First-principles data

## orthorhombic MnPt5 in #38
r²SCAN results
density of states within about 0.4 eV of the Fermi level: 1.109 states/eV per atom
largest spin moment on one atom: 4.185 μB

## hexagonal Ni8AgSn3 in #187
r²SCAN results
density of states within about 0.4 eV of the Fermi level: 0.704 states/eV per atom

## monoclinic Hf3CN2 in #12, C2/m-ordered, unlike-pair fraction 44%
GGA-PBEsol results
density of states within about 0.4 eV of the Fermi level: 0.249 states/eV per atom
energy relative to the C2/m order with 50% unlike pairs: -0.537 meV/atom

## tetragonal VOF (vanadium(III) oxyfluoride) in #92
GGA-PBEsol results
density of states within about 0.4 eV of the Fermi level: 0.642 states/eV per atom
spin polarisation near the Fermi level: 99.98 %
shear modulus (Hill average): 57.15 GPa
Young's modulus (Hill average): 153.8 GPa
elastic constant C11: 186.1 GPa
elastic constant C12: 143.1 GPa

## InGaNAs in Pmm2
rSCAN results
density of states within about 0.4 eV of the Fermi level: 0.057 states/eV per atom

## rhombohedral Mn3Cr5Fe3Si5 in #160, +3% equibiaxial strain in (0001)
r²SCAN+rVV10 results
remark: doubtful: the cells may be in different spin or electronic states, so their differences needn't come from the stated change
density of states within about 0.4 eV of the Fermi level: 0.589 states/eV per atom

## Sn4S4Se3Te in P3m1
mBEEF results
density of states within about 0.4 eV of the Fermi level: 0.165 states/eV per atom

## Ti6Nb3FeRu2 in Cmmm, -1.5% uniaxial strain along [100]
HSE results
density of states within about 0.4 eV of the Fermi level: 0.572 states/eV per atom
energy relative to the unstrained cell: 1.159 meV/atom
uniaxial stress, positive in tension: -2.095 GPa

## trigonal TiV3Si2C6 in #156, lattice fixed to that of TiMo3Si2C6
BEEF-vdW results
remark: doubtful: the average over energy may be far from the value at the Fermi level itself, and can even change the other way
density of states within about 0.4 eV of the Fermi level: 0.501 states/eV per atom

## Hf2TiWNi2Si6 in Cm
LAK results
remark: doubtful: the average over energy may be far from the value at the Fermi level itself, and can even change the other way
density of states within about 0.4 eV of the Fermi level: 0.506 states/eV per atom

## tetragonal ScAu4As2 in #136
GGA-PBEsol results
density of states within about 0.4 eV of the Fermi level: 0.387 states/eV per atom

## MoRu12 in Im-3, +0.75% biaxial strain in the (001) plane
r²SCAN results
density of states within about 0.4 eV of the Fermi level: 1.089 states/eV per atom
energy relative to the unstrained cell: 2.490 meV/atom
mean in-plane stress, positive in tension: 3.842 GPa

## cubic NiSeO in #198
BEEF-vdW results
density of states within about 0.4 eV of the Fermi level: 0.681 states/eV per atom

## orthorhombic Ta4Co3Ir3Al6 in #42, Fmm2-ordered, unlike-pair fraction 75%
MS-B86bl results
density of states within about 0.4 eV of the Fermi level: 0.672 states/eV per atom
spin polarisation near the Fermi level: -7.41 %
largest spin moment on one atom: 1.570 μB

## tetragonal Nb4Ag3Au5 in #107
MS0 results
density of states within about 0.4 eV of the Fermi level: 0.468 states/eV per atom

## NiRuAl3 in I4mm
vdW-DF results
density of states within about 0.4 eV of the Fermi level: 0.287 states/eV per atom

## Sc2Pd9Ga in P4/mmm
GGA-PBEsol results
density of states within about 0.4 eV of the Fermi level: 0.661 states/eV per atom
shear modulus (Hill average): 62.93 GPa
Young's modulus (Hill average): 168.5 GPa
elastic constant C11: 223.0 GPa
elastic constant C12: 146.2 GPa
elastic constant C13: 152.8 GPa

## orthorhombic BaMgAg2Al in #22, F222 atomic arrangement
GGA-PBEsol results
density of states within about 0.4 eV of the Fermi level: 0.580 states/eV per atom
energy relative to the I-4m2 order: -0.987 meV/atom

## trigonal CoPt2Ni9 in #164, under biaxial strain of +1% in the (0001) plane, other dimensions fixed
r²SCAN results
density of states within about 0.4 eV of the Fermi level: 0.905 states/eV per atom
spin polarisation near the Fermi level: -65.97 %
largest spin moment on one atom: 2.022 μB
energy relative to the unstrained cell: 3.567 meV/atom
mean in-plane stress, positive in tension: 4.917 GPa

## tetragonal BaCaCuZn4Ge3 in #115
HSEsol results
density of states within about 0.4 eV of the Fermi level: 0.263 states/eV per atom

## TaTiIr10 in Pmmm
GGA-PBEsol results
density of states within about 0.4 eV of the Fermi level: 0.747 states/eV per atom

## orthorhombic TiV2CrN4 in #65
GGA-PBEsol results
remark: doubtful
density of states within about 0.4 eV of the Fermi level: 0.770 states/eV per atom
spin polarisation near the Fermi level: -4.29 %
largest spin moment on one atom: 1.697 μB
energy relative to the P2/m order: 9.180 meV/atom

## Zn7CuO8 in P4/mmm
LDA results
density of states within about 0.4 eV of the Fermi level: 0.141 states/eV per atom
largest spin moment on one atom: 0.000 μB

## orthorhombic ordered SnS0.5Se1.5 in #25
SOGGA results
density of states within about 0.4 eV of the Fermi level: 0.218 states/eV per atom

## monoclinic Ag3TlGa2Se6 in #12
r²SCAN results
density of states within about 0.4 eV of the Fermi level: 0.379 states/eV per atom

## tetragonal NaPrRuH6 in #131
GAM results
density of states within about 0.4 eV of the Fermi level: 0.858 states/eV per atom
spin polarisation near the Fermi level: 96.02 %
largest spin moment on one atom: 2.186 μB
energy relative to the F-43m order: 10.25 meV/atom

## monoclinic ordered Ba0.5Sr1.5YO3 in #5
r²SCAN results
density of states within about 0.4 eV of the Fermi level: 0.228 states/eV per atom

## monoclinic PbCuAsS4 in #5
r²SCAN results
density of states within about 0.4 eV of the Fermi level: 0.366 states/eV per atom
energy relative to the I-4 order with 100% unlike pairs: 21.07 meV/atom

## cubic PtAsS in #198, lattice fixed to that of PtSbS
HSE results
density of states within about 0.4 eV of the Fermi level: 0.409 states/eV per atom

## trigonal Sr6AgPt in #143
v2-sregTM results
density of states within about 0.4 eV of the Fermi level: 0.812 states/eV per atom

## rhombohedral CuGa4MnSe8 in #160
mBEEF results
density of states within about 0.4 eV of the Fermi level: 0.172 states/eV per atom
spin polarisation near the Fermi level: 64.79 %
largest spin moment on one atom: 3.899 μB

## monoclinic Hf2Zr2RuRh3 in #6, Amm2-ordered, unlike-pair fraction 40%
GGA-PBEsol results
density of states within about 0.4 eV of the Fermi level: 0.480 states/eV per atom